Simulation summary

At the PBEsol level, Fe5RhPt2 in I4/mmm (+1% biaxial strain in the (001) plane) shows a strain normal to the (001) plane of -1.193 %.
At the r2SCAN level, Sc2Ti2Ni7Pd5 in I-42m (+3% biaxial strain in the (001) plane) shows a strain normal to the (001) plane of -3.400 %.
According to r2SCAN, Pt<sub>5</sub>CuP in P4/mmm (biaxially strained by -0.75% in the (001) plane) has a strain normal to the (001) plane of 0.846 %.
At the PBEsol level, RuNi<sub>2</sub>Pt<sub>2</sub>Pd in P4/mmm (biaxially strained by -2% in the (001) plane) shows a strain normal to the (001) plane of 2.487 %.
According to r2SCAN, Sr<sub>2</sub>Ti<sub>2</sub>Sb<sub>2</sub>OF<sub>2</sub> in I4/mmm (biaxially strained by -1% in the (001) plane) has a strain normal to the (001) plane of 1.099 %.
At the r2SCAN level, TiNi<sub>2</sub>Ga in P4/mmm (biaxially strained by +0.8% in the (001) plane) shows a strain normal to the (001) plane of -0.829 %.
According to PBEsol, GdScSi in I4/mmm (biaxially strained by +4.5% in the (001) plane) has a strain normal to the (001) plane of -2.032 %.
At the PBEsol level, MnGaGe in P4/nmm (-1% biaxial strain in the (001) plane) shows a strain normal to the (001) plane of 0.554 %.
According to r2SCAN, VO<sub>2</sub> in Cmcm (biaxially strained by +2.25% in the (001) plane) (remark: doubtful: the cells may be in different spin or electronic states, so their differences needn't come from the stated change) has a strain normal to the (001) plane of -4.021 %.
At the r2SCAN level, SnPb2Si13 in P-42m (+1.2% biaxial strain in the (001) plane) shows a strain normal to the (001) plane of -0.953 %.
According to r2SCAN, Mn<sub>2</sub>B in I4/mcm (biaxially strained by -1.5% in the (001) plane) has a strain normal to the (001) plane of 1.385 %.
According to r2SCAN, CuAl<sub>6</sub> in I4/mmm (biaxially strained by -0.75% in the (001) plane) has a strain normal to the (001) plane of 0.906 %.